Calculated properties

We ran r2SCAN meta-GGA on SnCd3SeTe3 [R3m] and found that its density of states within about 0.2 eV of the Fermi level is 0.144 states/eV per atom.
When Hf2TaN2 [R3m] is calculated with TPSS, the density of states within about 0.2 eV of the Fermi level is 0.430 states/eV per atom.